HfIr₉Sc₂ (P4/mmm), neutral B at an interstitial site, 24-atom simulation cell by optB88-vdW → mean density of states in a window of roughly ±0.4 eV centred on E_F 0.743 states/eV per atom
Cu₁₂W₂Zn (C2/m) by DFT-HSE06 → mean density of states in a window of roughly ±0.4 eV centred on E_F 0.314 states/eV per atom
Au₃Pd₄Ti (C2/m), Cu-on-Au substitution (next to 4 Au and 8 Pd), 1 of 12 replaced by DFT-HSE06 → mean density of states in a window of roughly ±0.4 eV centred on E_F 0.382 states/eV per atom
SSb₃Sc₅ (P6₃/mcm), In-on-Sc substitution (8-fold site), with 10% indium by DFT-HSE06 → mean density of states in a window of roughly ±0.4 eV centred on E_F 0.530 states/eV per atom
Al₂FeMnPt₂Ti₂ (P4̄m2), neutral antisite Al on the Ti sublattice, 32-atom simulation cell by DFT-r2SCAN → mean density of states in a window of roughly ±0.4 eV centred on E_F 0.442 states/eV per atom, DOS spin polarization near E_F 0.27 %, M_tot per cell 14.78 μ_B, largest local magnetic moment (spin contribution) 3.957 μ_B
HgIrLa₂Rh₂ (C2/m) by DFT-PBEsol → mean density of states in a window of roughly ±0.4 eV centred on E_F 0.677 states/eV per atom, highest Γ-point phonon frequency of the simulation cell 235.7 cm-1, mixing enthalpy with respect to R3̄m La₂Rh₃Hg and R3̄m La₂Ir₃Hg -1.770 meV/atom
Al₄Ni₂TiZn (C2/m), Mn-on-Ti substitution, 1 of 4 replaced by DFT-HSE06 → mean density of states in a window of roughly ±0.4 eV centred on E_F 0.273 states/eV per atom, DOS spin polarization near E_F 5.07 %, M_tot per cell 1.577 μ_B, largest local magnetic moment (spin contribution) 3.727 μ_B
IrN₃Sr₃ (P6₃/m), neutral native Ir interstitial, 28-atom simulation cell by DFT-HSE06 → mean density of states in a window of roughly ±0.4 eV centred on E_F 0.337 states/eV per atom
AsBi₃Sc₄ (Cmmm) by DFT-r2SCAN → mean density of states in a window of roughly ±0.4 eV centred on E_F 0.198 states/eV per atom
LaTiAlGe2 (I-4m2), V substituting for Ti, 1 in 5 by DFT (LDA) → mean density of states in a window of roughly ±0.4 eV centred on E_F 0.820 states/eV per atom, DOS spin polarization near E_F 3.67 %, M_tot per cell 1.21 μ_B, largest local magnetic moment (spin contribution) 1.100 μ_B
CaO₄Ti₂ (Cmcm), Cr-on-Ti substitution, 1 of 12 replaced by DFT-r2SCAN (remark: doubtful: the cells may be in different spin or electronic states, so their differences needn't come from the stated change) → mean density of states in a window of roughly ±0.4 eV centred on E_F 0.332 states/eV per atom
C₆Hf₃NbTa₂ (P3̄m1), neutral antisite Ta on the Hf sublattice (site 2 of 2), 36-atom simulation cell by OFR2 → mean density of states in a window of roughly ±0.4 eV centred on E_F 0.283 states/eV per atom
CaHf4S8 (R-3m), neutral Hf vacancy (site 1 of 2), 26-atom cell by DFT-PBEsol (remark: doubtful) → mean density of states in a window of roughly ±0.4 eV centred on E_F 0.337 states/eV per atom
Al₅Cu (P6̄m2) by LAK → mean density of states in a window of roughly ±0.4 eV centred on E_F 0.376 states/eV per atom
BaNb₅O₈ (P4/m), neutral Ar at an interstitial site, 28-atom simulation cell by DFT-r2SCAN → mean density of states in a window of roughly ±0.4 eV centred on E_F 0.168 states/eV per atom
MoN (Pm-3m), F substituting for N, 1 in 12 by HISS → mean density of states in a window of roughly ±0.4 eV centred on E_F 0.277 states/eV per atom
CNTi₆ (P3̄1c) by SG4 → mean density of states in a window of roughly ±0.4 eV centred on E_F 0.952 states/eV per atom
Ag₂Ge₄HfNb (Imma) by r2SCAN+D3(BJ)-ATM → mean density of states in a window of roughly ±0.4 eV centred on E_F 0.230 states/eV per atom
SnTi₃ (Pm3̄n), neutral antisite Ti on the Sn sublattice, 32-atom simulation cell by v2-sregTM → mean density of states in a window of roughly ±0.4 eV centred on E_F 1.458 states/eV per atom
Cu₂GaTi₃ (P4/mmm), Al-on-Ga substitution, 1 of 4 replaced by DFT (LDA) → mean density of states in a window of roughly ±0.4 eV centred on E_F 1.045 states/eV per atom
MoIr7 (Fm-3m), neutral Ir vacancy (next to 10 Ir and 2 Mo), 32-atom cell by DFT (LDA) → mean density of states in a window of roughly ±0.4 eV centred on E_F 0.844 states/eV per atom
Sb₃SiTi₂ (P4̄m2), Cd-on-Sb substitution (9-fold site), 1 of 12 replaced by r2SCAN+rVV10 (remark: doubtful: the average over energy may be far from the value at the Fermi level itself, and can even change the other way) → mean density of states in a window of roughly ±0.4 eV centred on E_F 0.433 states/eV per atom
TaMoRu3Pt3 (P-6m2), Ag substituting for Ru, 1 in 9 by r2SCAN+rVV10 → mean density of states in a window of roughly ±0.4 eV centred on E_F 0.595 states/eV per atom
A15 trimolybdenum silicide, Bi-on-Mo substitution, 1 of 24 replaced by DFT-r2SCAN → mean density of states in a window of roughly ±0.4 eV centred on E_F 0.501 states/eV per atom